According to DFT (r2SCAN), orthorhombic ReOsB3 in Pnnm has a volume of 9.6 Å³/atom.
According to r2SCAN+U, Mn4Sb2O9 in Pbcn has a volume of 11.9 Å³/atom.
According to r2SCAN+D4, AlTa4Se9 in P3m1 has a volume of 29.2 Å³/atom.
According to DFT (r2SCAN), Ni3InN in Pm-3m has a volume of 11.3 Å³/atom.